Crystal	Symmetry	Method	Formation energy per atom [eV per atom]
HgSiSe$_3$	#136	r2SCAN+rVV10	-0.38
NbTcO6	P1	vdW-DF-cx	-1.87
Lu2Te	R-3m	r2SCAN+rVV10	-0.73
Mg$_2$PtIn$_2$	#123	r2SCAN meta-GGA	-0.43
Hg$_4$B$_4$O$_8$·H$_2$O	#5	r2SCAN meta-GGA	-1.58
Tm$_2$Zn$_{17}$	#166	r2SCAN meta-GGA	-0.26
CuMo$_3$Te$_4$	#2	r2SCAN meta-GGA	-0.21
BaSn$_2$I$_6$	#162	r2SCAN+rVV10	-0.98
ErMgGa	#189	r2SCAN meta-GGA	-0.56
InPoBr	Pmmn	r2SCAN meta-GGA	-0.51
LaAsTe	#11	r2SCAN+D4	-1.50
Na$_3$PSe$_2$S$_2$	#42	r2SCAN+rVV10	-0.98
Th3P4-type Nd$_3$Te$_4$	-	r2SCAN meta-GGA	-1.68
YAgTe$_2$	#113	r2SCAN+rVV10	-1.08
ZrTe$_5$	#63	r2SCAN+D4	-0.58
pilsenite (Bi$_4$Te$_3$)	-	rev-vdW-DF2	-0.14